Calculated properties

Compound; Symmetry; Functional; Calculated E_gap [eV]; experiment
Ba4CeMn3O12; R-3m; HSE; 3.79; -
Fe6Ni5Zn; Cmmm; HSE; 0.00; -
CuAlSnSe4; Imma; r²SCAN; 0.31; CuAlSnSe4 (tetragonal): band gap 1.9 eV
NaNpF5; C2/c; HSE; 4.06; -
cerium antimonide (CeSb); Fm-3m; HSE; 0.00; band gap 0 eV (a metal, no gap)
bismuth(III) oxide (Bi2O3); R-3c; HSE; 3.26; Bi2O3 (α, monoclinic, P21/c): band gap 2.8 eV
Sr10RhRu4O20; I4/m; HSE; 0.70; -
Ag3V4O12; P1; r²SCAN; 0.10; -
Cs2NaBAs2; C2/m; HSE; 2.20; -
Y2GeNbN5; Cmc2_1; HSE; 1.09; -
LaAuGa2; Cmcm; r²SCAN; 0.00; -
Tl4SrU3O12; Im-3m; HSE; 3.26; -
BiMoO4F; C2/m; HSE; 4.61; -
C17H40N8O10; C2; r²SCAN+rVV10; 5.05; -
Ca2CuSb2; Cmc2_1; r²SCAN+rVV10; 0.00; -
ScZnIn; P6_3/mmc; r²SCAN; 0.00; -
ordered Rb0.25K0.75Br; Cmmm; r²SCAN+rVV10; 4.98; -
silica (SiO2); C2/m; r²SCAN; 6.32; SiO2 (quartz, P3121): band gap 9.0 eV (approximate)
skutterudite Sn3Ir2Se3; -; r²SCAN; 0.73; -
Rb(H2S)(SH); P-1; HSE; 4.74; -
Y3ReO7; C2221; r²SCAN; 0.58; -
C12H18MnO14S2; P-1; r²SCAN+U+rVV10; 1.92; -
YPd2F11; I4/mcm; HSE; 3.37; -
KNa2IrBr6; R3; r²SCAN+rVV10; 2.27; -
C8H10N4O2; P2_1/c; HSE; 3.43; -
InTaSe2; P-6m2; HSE; 0.00; -
CsSrBrCl2; P4/mmm; HSE; 5.98; -
Ba9Sc2Si6O24; R-3; HSE; 6.20; -
quadruple perovskite CaCu3Fe4O12; Im-3; r²SCAN+U; 0.00; -
C15H23NO; C2; HSE; 5.09; -
Y3Rh4Zn4; Immm; r²SCAN; 0.00; -
CoInZrSe3; Cmcm; HSE; 0.72; -